Simulation summary

crystal & symmetry & case & method & remark & result \\
\hline
Na$_2$Si$_2$O$_5$ glass & - & one H2 molecule, most favorable site in one cell, center to nearest glass atom 2.47 Å before insertion, shortest contact after insertion 2.36 Å for H–O & rev-vdW-DF2 on r²SCAN+rVV10 geometries & not checked against measurements; a learned potential made the glass; bonds of the glass change & E$_{sol}$ (vs. free gas, < 0 if bound) -0.05 eV \\
an extra Y atom in hydrogenated amorphous carbon (a-C:H) with 36% H & - & charge +2, Fermi level at mid-gap, mean over cells' lowest sites & r²SCAN+rVV10 on r²SCAN geometries & not checked against measurements; the glass is a bond-switching model; charge or spin leaves the guest in some cells; the glass settled further in some cells & formation energy in the Y-rich limit (bulk Y reference) 1.45 eV; E$_{sol}$ (ref. free Y atom) -2.88 eV \\
RuSi & Pm$\bar{3}$m, No. 221 & Cr$_{\mathrm{Si}}$ center, element-rich limits at μ$_i$ = μ$_i$(pure element) or where a vacancy formation energy reaches zero, other compounds neglected & PBEsol on r²SCAN geometries & not checked against measurements & Cr impurity formation energy in the Ru-rich limit, referenced to bulk Cr 0.34 eV; Cr impurity formation energy in the Si-rich limit, referenced to bulk Cr 1.26 eV \\
AlRh & Pm$\bar{3}$m, No. 221 & Pt$_{\mathrm{Rh}}$ center, element-rich limits at μ$_i$ = μ$_i$(pure element) or where a vacancy formation energy reaches zero, other compounds neglected & RPBE on r²SCAN geometries & not checked against measurements & Pt impurity formation energy in the Rh-rich limit, referenced to bulk Pt 0.26 eV; Pt impurity formation energy in the Al-rich limit, referenced to bulk Pt -1.33 eV \\
ZrC & Fm-3m & Ir on C's site & PBEsol on r²SCAN geometries & not checked against measurements & Ir impurity formation energy, referenced to bulk Ir and diamond 5.12 eV \\
Al$_3$Ti & I4/mmm, No. 139 & one S atom captured by the Ti monovacancy, 3 Ti and 9 Al neighbouring S, after migration of one Al from its own sublattice to that of Ti, energy to create the vacancy included, S supplied by S$_2$ gas, Ti removed to a pure Ti reservoir & PBEsol on rescaled r²SCAN geometries & not checked against measurements & solution energy E$_{sol}$ excluding zero-point energy 0.83 eV; energy of dissolution (r2SCAN ZPVE included) 0.85 eV \\
NiAl & Pm-3m & La on Ni's site, rich limits set by the pure elements or spontaneous vacancies, ignoring other compounds & r²SCAN & not checked against measurements; may not be converged with the cell's size & La impurity formation energy in the Ni-rich limit, referenced to bulk La 6.20 eV; La impurity formation energy in the Al-rich limit, referenced to bulk La 5.15 eV \\
Ni2Al3 & P-3m1 & Nb on Ni's site, rich limits set by the pure elements or spontaneous vacancies, ignoring other compounds & PBEsol on r²SCAN geometries & not checked against measurements; may not be converged with the cell's size & Nb impurity formation energy in the Ni-rich limit, referenced to bulk Nb 3.84 eV; Nb impurity formation energy in the Al-rich limit, referenced to bulk Nb 2.29 eV \\
Ti2AlN & P63/mmc & interstitial Pt & RPBE on r²SCAN geometries & not checked against measurements & Pt defect formation energy (reference: elemental bulk Pt) 0.22 eV \\
MoP & P-6m2 & La on Mo's site & PBEsol on r²SCAN geometries & not checked against measurements & La impurity formation energy, referenced to bulk La and bulk Mo 2.86 eV \\
an extra B atom in amorphous Pd80Si20 & - & relaxed from the largest voids, mean over sites & r²SCAN & not checked against measurements; a learned potential made the glass & formation energy in the B-rich limit (bulk B reference) -0.21 eV; solution energy at the easiest hop's saddle against bulk B 0.35 eV \\
excess Ge atom in non-crystalline Ru$_{50}$Zr$_{50}$ & - & relaxation started from the biggest holes in the network, averaged over sites & r²SCAN & not checked against measurements; a learned potential made the glass & formation energy in the Ge-rich limit (bulk Ge reference) -1.10 eV; solution energy at the easiest hop's saddle against bulk Ge 0.08 eV \\
Ti5Si3 & P63/mcm & Nb on Si's site & r²SCAN & not checked against measurements & Nb impurity formation energy, referenced to bulk Nb and bulk Si 3.64 eV \\
interstitial Ti atom in amorphous hydrogenated silicon carbonitride, a-SiCN:H, containing 21 at.% H & - & defect charge +2, E$_F$ at mid-gap, mean over cells (lowest-energy site in each) & PBEsol on r²SCAN geometries & not checked against measurements; the glass is a bond-switching model; the guest binds to a flaw of the glass in some cells & formation energy in the Ti-rich limit (bulk Ti reference) -0.73 eV; E$_{sol}$ (ref. free Ti atom) -6.56 eV \\
AlN$_2$Ti & I4$_1$/amd, No. 141 & Be$_{\mathrm{Al}}$ center, alloy with an ordered atomic arrangement & r²SCAN & not checked against measurements & Be impurity formation energy, referenced to bulk Be and bulk Al 0.88 eV \\
Pd$_2$Si & P$\bar{6}$2m, No. 189 & Be$_{\mathrm{Si}}$ center, most favorable crystallographically distinct site, rich conditions limited only by the pure elements or spontaneous vacancies, no other intermetallics or compounds included & r²SCAN & not checked against measurements & Be impurity formation energy in the Pd-rich limit, referenced to bulk Be -1.34 eV; Be impurity formation energy in the Si-rich limit, referenced to bulk Be 0.73 eV \\
CNTi$_2$ & I4$_1$/amd, No. 141 & Cd$_{\mathrm{N}}$ center, alloy with an ordered atomic arrangement & r²SCAN & not checked against measurements & Cd impurity formation energy, referenced to bulk Cd and N$_2$ 9.22 eV \\
interstitial Pt atom in amorphous hydrogenated silicon carbonitride, a-SiCN:H, containing 39 at.% H & - & defect charge +1, E$_F$ at mid-gap, mean over cells (lowest-energy site in each) & PBEsol on r²SCAN geometries & not checked against measurements; the glass is a bond-switching model & formation energy in the Pt-rich limit (bulk Pt reference) 2.49 eV; E$_{sol}$ (ref. free Pt atom) -3.92 eV \\
Al$_3$Nb & I4/mmm, No. 139 & W$_{\mathrm{Al}}$ center, most favorable crystallographically distinct site, rich conditions limited only by the pure elements or spontaneous vacancies, no other intermetallics or compounds included & optB86b-vdW on r²SCAN geometries & not checked against measurements & W impurity formation energy in the Nb-rich limit, referenced to bulk W 1.72 eV; W impurity formation energy in the Al-rich limit, referenced to bulk W 2.28 eV \\
Si$_2$Ta & P6$_2$22, No. 180 & Cr$_{\mathrm{Ta}}$ center, element-rich limits at μ$_i$ = μ$_i$(pure element) or where a vacancy formation energy reaches zero, other compounds neglected & RPBE on r²SCAN geometries & not checked against measurements & Cr impurity formation energy in the Ta-rich limit, referenced to bulk Cr 1.03 eV; Cr impurity formation energy in the Si-rich limit, referenced to bulk Cr -0.30 eV \\
NbSi$_2$ & P6$_2$22, No. 180 & Cr$_{\mathrm{Si}}$ center, element-rich limits at μ$_i$ = μ$_i$(pure element) or where a vacancy formation energy reaches zero, other compounds neglected & PBEsol on r²SCAN geometries & not checked against measurements & Cr impurity formation energy in the Nb-rich limit, referenced to bulk Cr 1.34 eV; Cr impurity formation energy in the Si-rich limit, referenced to bulk Cr 2.33 eV \\
an extra Ir atom in amorphous La2O3 & - & charge -1, Fermi level at mid-gap, mean over cells' lowest sites & DD-PBE0 on r²SCAN geometries & not checked against measurements; a learned potential made the glass; charge or spin leaves the guest in some cells; an electronic state is unsure; the glass settled further in some cells & E$_{sol}$ (ref. free Ir atom) -3.51 eV \\
Si-rich hydrogenated amorphous silicon nitride (a-SiN:H, 13 at.% H, Si$_{52}$N$_{56}$H$_{16}$ supercell) & - & one HF molecule, most favorable site in one cell, center to nearest glass atom 2.32 Å before insertion, shortest contact after insertion 1.67 Å for H–N & r²SCAN on r²SCAN+rVV10 geometries & not checked against measurements; the glass is a bond-switching model; for the intact gas, which may also react with the glass & E$_{sol}$ (vs. free gas, < 0 if bound) -0.58 eV \\
single Ti impurity in porous organosilicate glass (SiCOH) with methyl groups numbering two-thirds of the Si atoms & - & q = 0, average of the lowest-energy sites of the cells & HSE06 on r²SCAN geometries & not checked against measurements; the glass is a bond-switching model & E$_{sol}$ (ref. free Ti atom) -2.36 eV \\
NTi$_2$ & P4$_2$/mnm, No. 136 & La$_{\mathrm{Ti}}$ center & RPBE on r²SCAN geometries & not checked against measurements & La impurity formation energy, referenced to bulk La and bulk Ti 4.01 eV \\
a-SiBCN (8 at.% H, Si$_{28}$B$_{24}$N$_{54}$C$_8$H$_{10}$ supercell) & - & one NO molecule, most favorable site in one cell, center to nearest glass atom 3.01 Å before insertion, shortest contact after insertion 2.44 Å for N–H & rev-vdW-DF2 on r²SCAN+rVV10 geometries & not checked against measurements; the glass is a bond-switching model; the search can miss sites where the gas takes an electron or reacts; for the intact gas, which may also react with the glass & E$_{sol}$ (vs. free gas, < 0 if bound) -0.46 eV \\
excess Na atom in non-crystalline Ti$_{47}$N$_{33}$O$_{20}$ & - & relaxation started from the biggest holes in the network, averaged over sites & RPBE on r²SCAN geometries & not checked against measurements; a learned potential made the glass & formation energy in the Na-rich limit (bulk Na reference) 0.82 eV \\
VN & P-6m2 & Pt on N's site & r²SCAN & not checked against measurements; may not be converged with the cell's size & Pt impurity formation energy, referenced to bulk Pt and N$_2$ 9.99 eV \\
interstitial Ir atom in amorphous hydrogenated silicon carbonitride, a-SiCN:H, containing 21 at.% H & - & defect charge +1, E$_F$ at mid-gap, mean over cells (lowest-energy site in each) & HSE06 on r²SCAN geometries & not checked against measurements; the glass is a bond-switching model; the guest binds to a flaw of the glass in some cells & E$_{sol}$ (ref. free Ir atom) -6.71 eV \\
excess Ga atom in non-crystalline Ti$_{42}$C$_{17}$N$_{41}$ & - & relaxation started from the biggest holes in the network, averaged over sites & PBEsol on r²SCAN geometries & not checked against measurements; a learned potential made the glass & formation energy in the Ga-rich limit (bulk Ga reference) 0.47 eV \\
an extra Ir atom in amorphous Zn2SiO4 & - & charge +1, Fermi level at mid-gap, mean over cells' lowest sites & DD-PBE0 on r²SCAN geometries & not checked against measurements; a learned potential made the glass & E$_{sol}$ (ref. free Ir atom) -4.70 eV \\
ZrN & Fm-3m & Sb on Zr's site, rich limits set by the pure elements or spontaneous vacancies, ignoring other compounds & PBEsol on r²SCAN geometries & not checked against measurements & Sb impurity formation energy in the Zr-rich limit, referenced to bulk Sb 6.45 eV; Sb impurity formation energy in the N-rich limit, referenced to bulk Sb 3.47 eV \\